Calculated properties

| Compound | Space group | Functional | Remark | Formation enthalpy [eV/atom] | experiment |
|---|---|---|---|---|---|
| RbNaPtF6 | P312, No. 149 | SevenNet-0 (machine-learned potential) | - | -2.08 | - |
| In2Te5(I) | - | PET-OMat-S+D3(BJ) (machine-learned potential) | - | -0.20 | In2Te5 (phase not stated): formation enthalpy -191.7 kJ/mol |
| SrInP | P3m1 | PBEsol | - | -0.68 | - |
| Hg4SSe2Te | P2/m | SCAN | doubtful: it includes the strain energy of another functional's geometry | -0.01 | - |
| AlSn3C3N | Pm, No. 6 | RPA@r²SCAN | - | 0.23 | - |
| HfNb2N | P4/nmm, No. 129 | r²SCAN+SOC | - | -0.90 | - |
| Pd2InCu3 | P4/mmm, No. 123 | r2SCAN | - | -0.12 | - |
| Ba2SrCaAg | P4/mmm, No. 123 | HSE06 | doubtful: it includes the strain energy of another functional's geometry | -0.06 | - |
| PbZnSeTe | R3m, No. 160 | PBEsol+D3(BJ) | - | -0.18 | - |
| SrNiAuZn | R3m, No. 160 | SCAN | doubtful: it includes the strain energy of another functional's geometry | -0.44 | - |
| Al7As5Sb2 | I-4m2, No. 119 | AM05 | - | -0.28 | - |
| TiTaMo4 | Cmmm, No. 65 | r²SCAN+SOC | - | -0.18 | - |
| GdSc4 | I4/mmm, No. 139 | PBEsol | not the ground state | 0.05 | - |
| Ba2IrNi | R3m, No. 160 | HSE06+D3(BJ) | - | -0.06 | - |
| H5NI2 | Imm2, No. 44 | PET-MAD-S 1.6+D3(BJ) (machine-learned potential) | - | -0.43 | - |
| Hg5S4Te | I-4, No. 82 | BLYP+D3(BJ) | doubtful: it includes the strain energy of another functional's geometry | -0.43 | - |